Computed values

According to PBEsol ΔSCF on r²SCAN+rVV10 geometries, a surface Hf atom (bonded to 6 O, and to I of the adsorbate; 1.8 Å below the adsorbate-free surface's top heavy atom; one of 2 alike) beside reacted SiI4 (split into I3Si (on Hf and O) and I (on Hf)) on (-111)-oriented monoclinic HfO2 after surface hydroxylation (2.3 × 10¹⁴ terminal and 2.3 × 10¹⁴ bridging OH groups/cm²) (surface concentration Γ = 0.76 nm⁻²) (remark: its lab check passed, but had no case like this; its calibration, in a metal, may not carry over; other products may be lower; less sure for a transition metal in a compound) has a Hf 4f7/2 core-level binding energy (CLBE, from the surface's pre-adsorption vacuum level, aligned to one measured peak) of 20.95 eV. At the PBEsol ΔSCF on r²SCAN+rVV10 geometries level, a Hf atom (in C4H12HfN2; bonded to 2 N, and to N of the surface) of the adsorbed product of the step Hf(NMe2)3* → Hf(NMe2)2* + NMe2* (earlier: Hf(NMe2)4 dissociates at its bond to NMe2) on bare TiN(100) (coverage 0.86 per nm²) (remark: its lab check passed, but had no case like this; the program warned about the relaxation's electronic state; its calibration, in a metal, may not carry over; the product may have lower forms; less sure for a transition metal in a compound) shows a Hf 4f7/2 core-level binding energy relative to EF (calibrated against one experimental peak) of 14.69 eV. At the r²SCAN ΔSCF on r²SCAN+rVV10 geometries level, a Hf atom (in C8H25HfN4; bonded to 4 N, and to O of the surface) of reacted Hf(NMe2)4 (turned into C8H25HfN4 (with H from the slab, on O)) on Si0.5Ge0.5(100) with Si–OH and Ge–H on every dimer, alternating sides along the dimer row (surface concentration Γ = 0.82 nm⁻²) (remark: its lab check passed, but had no case like this; one random arrangement of the alloy; its calibration, in a metal, may not carry over; other products may be lower; less sure for a transition metal in a compound) shows a Hf 4f7/2 core-level binding energy (CLBE, from the surface's pre-adsorption vacuum level, aligned to one measured peak) of 19.78 eV. At the r²SCAN ΔSCF on r²SCAN+rVV10 geometries level, a Hf atom (in C4H12HfN2; bonded to 2 N, and to 4 O of the surface) of the adsorbed product of the step Hf(NMe2)3* → Hf(NMe2)2* + NMe2* (earlier: Hf(NMe2)4 dissociates at its bond to NMe2) on bare, unpassivated (101) surface of the anatase polymorph of TiO2 (surface concentration Γ = 0.86 nm⁻²) (remark: its lab check passed, but had no case like this; its calibration, in a metal, may not carry over; the product may have lower forms; less sure for a transition metal in a compound) shows a Hf 4f7/2 core-level binding energy (CLBE, from the surface's pre-adsorption vacuum level, aligned to one measured peak) of 21.60 eV. According to RPBE ΔSCF on r²SCAN+rVV10 geometries, a Hf atom (bonded to 4 O, and to Ru of the surface) of intact adsorbed Hf(OiPr)4 on pristine ruthenium (0001) substrate (surface concentration Γ = 0.63 nm⁻²) (remark: its lab check passed, but had no case like this; its calibration, in a metal, may not carry over; less sure for a transition metal in a compound) has a Hf 4f7/2 core-level binding energy relative to EF (calibrated against one experimental peak) of 15.02 eV. At the RPBE ΔSCF on r²SCAN+rVV10 geometries level, a Hf atom (bonded to 4 Cl, and to 2 Ta of the surface) of intact adsorbed HfCl4 on pristine tantalum (110) substrate (surface concentration Γ = 0.81 nm⁻²) (remark: its lab check passed, but had no case like this; partly dissociated, with a bond stretched by over 18%; its calibration, in a metal, may not carry over; less sure for a transition metal in a compound) shows a Hf 4f7/2 core-level binding energy relative to EF (calibrated against one experimental peak) of 15.05 eV. At the r²SCAN ΔSCF on r²SCAN+rVV10 geometries level, a Hf atom (bonded to 3 N and C, and to 2 O of the surface) of intact adsorbed HfCp(NMe2)3 on adsorbate-free β-Ga2O3(010) (surface concentration Γ = 0.73 nm⁻²) (remark: its lab check passed, but had no case like this; the surface is metastable, as it has a lower form; partly dissociated, with a bond stretched by over 18%; its calibration, in a metal, may not carry over; a bond of the surface opens; less sure for a transition metal in a compound) shows a Hf 4f7/2 core-level binding energy (CLBE, from the surface's pre-adsorption vacuum level, aligned to one measured peak) of 22.49 eV. At the HSE06 ΔSCF on r²SCAN+rVV10 geometries level, a Hf atom (bonded to 4 Cl, and to 2 N of the surface) of intact adsorbed HfCl4 on amorphous Si2N2O with surface densities of 1.7 NH2, 3.4 OH and 3.4 NH per nm² (surface concentration Γ = 0.85 nm⁻²) (remark: its lab check passed, but had no case like this; one small patch, and a learned potential made the glass; the surface is metastable, as it has a lower form; its calibration, in a metal, may not carry over; less sure for a transition metal in a compound) shows a Hf 4f7/2 core-level binding energy (CLBE, from the surface's pre-adsorption vacuum level, aligned to one measured peak) of 22.25 eV. According to PBEsol ΔSCF on r²SCAN+rVV10 geometries, a Hf atom (in C2H3Cl2HfO2; bonded to 2 O and 2 Cl, and to 2 O of the surface) of the adsorbed product of the step O-HfCl3* + AcOH → O-HfCl2(OAc)* + HCl (earlier: HfCl4 binds at O-H and loses Cl as HCl) on SiO2(101) (α-cristobalite, single SiOH: 4.9 nm⁻²) (surface concentration Γ = 0.61 nm⁻²) (remark: its lab check passed, but had no case like this; its calibration, in a metal, may not carry over; the product may have lower forms; less sure for a transition metal in a compound) has a Hf 4f7/2 core-level binding energy (CLBE, from the surface's pre-adsorption vacuum level, aligned to one measured peak) of 22.82 eV.